First-principles data

| Formula | Case | Theory | Remark | Adsorption energy E_ads (negative = bound) [eV] |
|---|---|---|---|---|
| Ru(C6H6)(chd) adsorbed on Ru(10-15) precovered with 1.2 chd per nm² | 1.69 nm² cell, chd: 1,3-cyclohexadiene | RPBE//rev-vdW-DF2 | the same calculation in rev-vdW-DF2 missed its lab check on clean surfaces; an adsorbate's ring lies on the surface, and has nearly left its metal | -0.21 |
| Ni(dmap)2 adsorbed on Ni/Si-terminated NiSi(111) precovered with 7.8 Ni per nm² | 1.54 nm² cell, dmap: 1-dimethylamino-2-propoxide | RPBE//rev-vdW-DF2 | the same calculation in rev-vdW-DF2 missed its lab check on clean surfaces | -0.93 |